Computed values

When a surface Ga atom (bonded to 5 O; 1.7 Å below the adsorbate-free surface's top heavy atom) beside reacted ZnEt2 (split into C2H5Zn (on Ga and O) and C2H5 (on Ga)) on bare (010) face of beta-Ga2O3 (0.73 nm⁻² coverage) is calculated with r2SCAN ΔSCF on r2SCAN+rVV10 geometries (remark: its lab check passed, but had no case like this; the surface is metastable, as it has a lower form; other products may be lower), the EB(Ga 2p3/2) − EB(substrate Ga 2p3/2) is 0.43 eV, the Ga 2p3/2 initial-state shift vs. the substrate line is 0.51 eV and the final-state component of the Ga 2p3/2 CLS (referenced to the substrate line) is -0.08 eV.